First-principles data

Within r2SCAN+SOC, the (110) facet of Sr3MgIn2 [P4/mmm, #123] (8.6 Å thick film) (remark: doubtful: it includes the strain energy of another functional's geometry) is found to have a surface formation energy of 0.6 J m⁻².
A neutral vacant Te site (Va_Te) (site 5 of 6) in TaTe3 [P2_1/m, #11] (calculated in a cell of 32 atoms) was studied in HSE06+D3(BJ) (remark: doubtful: the moment doesn't fit the electron count, so bands are partly filled on this k-mesh), where its computed electronic gap between occupied and empty levels equals 0.000 eV, its cell spin magnetic moment equals 1 μ_B and its max. atomic spin moment ms equals 0.268 μ_B.
Within SCAN+rVV10, RuTlF6 [R-3m] is found to have a mh* (harmonic average over directions) of 2.867 m_0 and a max. atomic spin moment ms of 2.146 μ_B.
Within optB88-vdW, Rh3Zn2Al [Cmmm, #65] is found to have a near-Fermi-level density of states (DOS, window half-width ≈ 0.4 eV) of 0.420 states/eV per atom.
The (100) facet of ZrIn2Ga [I4/mmm, #139] (6.1 Å thick film) was studied in r2SCAN+SOC, where its workfunction equals 4.2 eV.
The (010) facet of ordered Ga0.4Al0.6As0.8Sb0.2 [Imm2, #44] (6.1 Å thick film) was studied in PET-MAD-S 1.6 (machine-learned potential), where its surface formation energy equals 0.8 J m⁻².
Within hybrid DFT (HSE06), a substitutional Pb impurity at the In site (Pb_In) (6-fold site) in ordered In0.5Ga0.5S0.75Te0.25 [Pm, #6] (1/8 substitution) (remark: doubtful: it includes the strain energy of another functional's geometry) is found to have an energy of substitution of 1.1 eV.
N substituting for O (site 3 of 4) in Cu4In3GaO8 [P2/m] (1 in 16) was studied in DD-RSH-CAM, where its computed electronic gap between occupied and empty levels equals 0.000 eV, its cell spin magnetic moment equals 1 μ_B and its max. atomic spin moment ms equals 0.669 μ_B.
Within DFT (r2SCAN), a neutral Ni vacancy (site 2 of 2) in Ni2CuIn [I-4m2] (32-atom cell) is found to have an avg. 1NN radial relaxation around the defect (+ outward, − inward) of -0.001 Å and a maximum change in position of a host atom of 0.078 Å.
A substitutional vanadium impurity at the Ta site in TaSnSe2 [P6_3/mmc, #194] (1/8 substitution) was studied in hybrid DFT (HSE06), where its near-Fermi-level density of states (DOS, window half-width ≈ 0.4 eV) equals 0.323 states/eV per atom.
A neutral vacant Ag site (Va_Ag) in La3RhAg2In3 [P31m, #157] (27-atom supercell, elemental reference states) was studied in DFT (r2SCAN), where its formation energy equals 0.9 eV.
ScPd6PbGe [P-6, #174] was studied in SCAN+rVV10, where its computed bandgap energy equals 0.0 eV.
Within SOGGA11, Sc4O5 [I4/m] is found to have a near-Fermi-level density of states (DOS, window half-width ≈ 0.4 eV) of 0.310 states/eV per atom.
Within hybrid DFT (HSE06), Ti5CrRh4 [P4/mmm] (remark: doubtful: it includes the strain energy of another functional's geometry) is found to have a formation energy from the elements of -0.7 eV per atom.
Pd substituting for Ag in ScAgGa [P-6m2] (16.7% Pd) was studied in DFT (r2SCAN), where its near-Fermi-level density of states (DOS, window half-width ≈ 0.4 eV) equals 0.565 states/eV per atom.
Within TASK, the (001) surface of ScNiP [Pnma] (10.5 Å film) is found to have a workfunction of 2.1 eV.
Within DFT (LDA), a neutral As self-interstitial (As_i) in CsMg2Zn2As3 [Pmmm, #47] (calculated in a cell of 32 atoms) is found to have a computed electronic gap between occupied and empty levels of 0.000 eV.
Within DFT (LDA), ScNiAl4 [P2_1/m, #11] is found to have a computed bandgap energy of 0.0 eV.
A substitutional C impurity at the Ge site (C_Ge) (next to 2 Ge and 2 Si) in ordered Si0.5Ge0.5 [P-4m2, #115] (1/32 substitution) was studied in AM05 (remark: doubtful: it includes the strain energy of another functional's geometry), where its energy of substitution equals 1.7 eV.
Within hybrid DFT (HSE06), Cl substituting for N in rock-salt GaN [Fm-3m] (1 in 27) is found to have a computed widest gap in the density of states around EF of 1.386 eV. When undoped GaN (phase not stated) is measured, the band gap is 3.5 eV (300 K, direct, approximate).
A neutral vacant Sb site (Va_Sb) (next to 5 La and 1 Y) in La3YSb4 [Cmmm, #65] (32-atom supercell, elemental reference states) was studied in WC (remark: doubtful: it includes the strain energy of another functional's geometry), where its formation energy equals 3.3 eV.
Within hybrid DFT (HSE06), the (110) facet of Mn2FeGa [Fm-3m, #225] (6.1 Å thick film) (remark: doubtful: the cells may be in different spin or electronic states, so their differences needn't come from the stated change) is found to have a near-Fermi-level density of states (DOS, window half-width ≈ 0.2 eV) of 0.366 states/eV per atom and an electron spin polarization in an energy window around EF of -5.81 %.
Zr substituting for W in W [Im-3m] (1 in 32) was studied in hybrid DFT (HSE06), where its near-Fermi-level density of states (DOS, window half-width ≈ 0.4 eV) equals 0.294 states/eV per atom.
Within optB88-vdW, neutral He in an interstitial position (He_i) in MnRh2TeO8 [P2/m, #10] (calculated in a cell of 24 atoms) is found to have a near-Fermi-level density of states (DOS, window half-width ≈ 0.4 eV) of 0.380 states/eV per atom, an electron spin polarization in an energy window around EF of -0.31 %, a cell spin magnetic moment of 4.313 μ_B and a max. atomic spin moment ms of 2.212 μ_B.
Within DFT (PBEsol), Nb2IrAl3 [P63/mmc] is found to have an atomic volume of 15 Å³/atom.
Within hybrid DFT (HSE06), Ca2RhPt3Ga4 [P-4m2, #115] is found to have a near-Fermi-level density of states (DOS, window half-width ≈ 0.4 eV) of 0.315 states/eV per atom.
ordered Mg0.5Hg0.25Zn0.25S [I-42m, #121] was studied in DFT (r2SCAN), where its atomic volume equals 23 Å³/atom.
Within optB88-vdW, a two-dimensional structure of Ta2CSb2 [R-3m, #166] (1-layer) (remark: doubtful: it includes the strain energy of another functional's geometry) is found to have a formation energy from the elements of -0.2 eV per atom.
Within r2SCAN+rVV10+SOC, a substitutional In impurity at the Mg site (In_Mg) in MgY2Rh [P4/mmm, #123] (1/8 substitution) (remark: doubtful: it includes the strain energy of another functional's geometry) is found to have an energy of substitution of -1.3 eV.
Within DFT (r2SCAN), the (100) surface of CdHg2SeTe2 [Imm2] (9.0 Å film) is found to have an ionization potential of 5.3 eV.
Within SCAN, Hg6SeSTe4 [Cm, #8] (remark: doubtful: it includes the strain energy of another functional's geometry) is found to have an alloy formation enthalpy from the Cm parent compounds Hg3SeTe2 and Hg3STe2 of 0.619 meV/atom.
A neutral Br vacancy in a sheet of LuH2Br (32-atom cell) was studied in DFT (r2SCAN), where its ionization potential equals 4.2 eV.